HSE run on ytterbium europium bismuth oxide (Yb2Eu2Bi2O) (I4/mmm, #139), (1+1) SL (remark: 4f moments left out) finished: largest spin moment on one atom = 6.723 μB
r2SCAN+rVV10 run on MnPtSe2S2 (P21/m, #11), (2+2) SL finished: largest spin moment on one atom = 3.328 μB
HISS run on Fe3CuBi2Sb2Te4 (Pm, #6), (1+1) SL (remark: not the ground state) finished: largest spin moment on one atom = 2.909 μB